Calculated properties

Ag2Nb4O11 (R-3c, no. 167) by r2SCAN + spin-orbit coupling → valence spin splitting 0.00 meV, valence spin splitting coefficient α 0.00 eV Å, conduction spin splitting 0.00 meV, conduction spin splitting coefficient α 0.00 eV Å
Sc6InAs2Se3 (C2/m, no. 12) by r2SCAN → interband ε2 (0.5 eV) 27, interband ε2 (0.75 eV) 18, interband ε2 (1 eV) 17, interband ε2 (1.25 eV) 15, interband ε2 (1.5 eV) 13, interband ε2 (2 eV) 10
C6H16AuBF4N4 (C2/c, no. 15) by r2SCAN+rVV10 → electron density of states mass 4.6 m_e, effective density of conduction states at 300 K 2.4e+20 per cm³, distance to the next conduction band 1.68 eV, hole mass 0.76 m_e, hole density of states mass 4.4 m_e, effective density of valence states at 300 K 2.4e+20 per cm³
Sr2Pd2Ge (Fdd2, no. 43) by r2SCAN → resistivity times mean free path along worst axis 301 ×10⁻¹⁶ Ω m²
C13H20BrNO4 (P-1) by r2SCAN+rVV10 → electron density of states mass 5.8 m_e, effective density of conduction states at 300 K 3.5e+20 per cm³, distance to the next conduction band 0.19 eV, hole mass 22 m_e, hole density of states mass 10 m_e, effective density of valence states at 300 K 8.4e+20 per cm³
CaPdF5 (C2/c, no. 15) by r2SCAN → hole mass (along c) 0.52 m_e, hole mass (along b) 4.2 m_e
CrRh6In5 (Cmmm) by r2SCAN → bulk modulus 172 GPa
Y3In3ZrSe8 (R-3m, no. 166) by r2SCAN+rVV10 shifted to the HSE06 gap → refractive index at long wavelengths 2.96, electronic permittivity 8.74, refractive index at 589 nm 3.46, birefringence at long wavelengths 0.278, birefringence at 589 nm 0.555, onset of direct absorption at 1 per μm 1.53 eV